ωB97M-V//ωB97X-D3(BJ) run on gaseous MnOF2, name: difluorooxomanganese finished: oxygen 2p content of the orbital containing the added electron in the relaxed negative ion = 41 %, manganese 3d content of the orbital containing the added electron in the relaxed negative ion = 37 %, fluorine 2p content of the orbital containing the added electron in the relaxed negative ion = 11 %, manganese 4s content of the orbital containing the added electron in the relaxed negative ion = 8 %, RMS orbital radius of the additional electron in the relaxed negative ion = 1.4 angstrom
ωB97M-V//ωB97X-D3(BJ) run on gaseous PbOF2, name: difluorooxolead finished: oxygen 2p content of the orbital containing the added electron in the relaxed negative ion = 95 %, RMS orbital radius of the additional electron in the relaxed negative ion = 1.0 angstrom
ωB97M-V//ωB97X-D3(BJ) run on gaseous PbO2, name: lead dioxide finished: oxygen 2p content of the orbital containing the added electron in the relaxed negative ion = 89 %, lead 6p content of the orbital containing the added electron in the relaxed negative ion = 5 %, RMS orbital radius of the additional electron in the relaxed negative ion = 1.5 angstrom
ωB97M-V//ωB97X-D3(BJ) run on gaseous OtBu, name: tert-butoxyl radical finished: oxygen 2p content of the orbital containing the added electron in the relaxed negative ion = 81 %, carbon 2p content of the orbital containing the added electron in the relaxed negative ion = 11 %, RMS orbital radius of the additional electron in the relaxed negative ion = 1.4 angstrom
ωB97M-V//ωB97X-D3(BJ) run on gaseous RhO(OH)2, name: dihydroxooxorhodium (remark: a ground state's spin is unsure) finished: oxygen 2p content of the orbital containing the added electron in the relaxed negative ion = 49 %, rhodium 4d content of the orbital containing the added electron in the relaxed negative ion = 48 %, RMS orbital radius of the additional electron in the relaxed negative ion = 1.4 angstrom
ωB97M-V//ωB97X-D3(BJ) run on gaseous SnOCl, name: chlorooxotin finished: oxygen 2p content of the orbital containing the added electron in the relaxed negative ion = 71 %, tin 5s content of the orbital containing the added electron in the relaxed negative ion = 10 %, chlorine 3p content of the orbital containing the added electron in the relaxed negative ion = 9 %, tin 5p content of the orbital containing the added electron in the relaxed negative ion = 7 %, RMS orbital radius of the additional electron in the relaxed negative ion = 1.8 angstrom
ωB97M-V//ωB97X-D3(BJ) run on gaseous CoOCl2, name: dichlorooxocobalt finished: oxygen 2p content of the orbital containing the added electron in the relaxed negative ion = 88 %, cobalt 3d content of the orbital containing the added electron in the relaxed negative ion = 7 %, chlorine 3p content of the orbital containing the added electron in the relaxed negative ion = 5 %, RMS orbital radius of the additional electron in the relaxed negative ion = 1.2 angstrom
ωB97M-V//ωB97X-D3(BJ) run on gaseous FeOCl2, name: dichlorooxoiron finished: oxygen 2p content of the orbital containing the added electron in the relaxed negative ion = 88 %, iron 3d content of the orbital containing the added electron in the relaxed negative ion = 6 %, chlorine 3p content of the orbital containing the added electron in the relaxed negative ion = 5 %, RMS orbital radius of the additional electron in the relaxed negative ion = 1.2 angstrom
ωB97M-V//ωB97X-D3(BJ) run on gaseous RhO3, name: rhodium trioxide finished: oxygen 2p content of the orbital containing the added electron in the relaxed negative ion = 71 %, rhodium 4d content of the orbital containing the added electron in the relaxed negative ion = 28 %, RMS orbital radius of the additional electron in the relaxed negative ion = 1.3 angstrom
ωB97M-V//ωB97X-D3(BJ) run on gaseous NiO2, name: nickel dioxide (remark: a ground state's spin is unsure) finished: oxygen 2p content of the orbital containing the added electron in the relaxed negative ion = 90 %, nickel 3d content of the orbital containing the added electron in the relaxed negative ion = 8 %, RMS orbital radius of the additional electron in the relaxed negative ion = 1.1 angstrom
ωB97M-V//ωB97X-D3(BJ) run on gaseous RuO2Br2, name: dibromodioxoruthenium finished: oxygen 2p content of the orbital containing the added electron in the relaxed negative ion = 47 %, ruthenium 4d content of the orbital containing the added electron in the relaxed negative ion = 46 %, bromine 4p content of the orbital containing the added electron in the relaxed negative ion = 5 %, RMS orbital radius of the additional electron in the relaxed negative ion = 1.5 angstrom
ωB97M-V//ωB97X-D3(BJ) run on gaseous PbOCl2, name: dichlorooxolead finished: oxygen 2p content of the orbital containing the added electron in the relaxed negative ion = 94 %, RMS orbital radius of the additional electron in the relaxed negative ion = 1.1 angstrom